{"compound": "Rb2SrCdSb2", "space_group": "P-4m2", "method": "MS2", "CBM effective mass [m_e]": 0.12}
{"compound": "N", "space_group": "C2/m", "system": "at 2 GPa", "method": "PBEsol+D3(BJ)", "remark": "doubtful", "reciprocal of the direction-averaged inverse hole effective mass [m_e]": 3.301}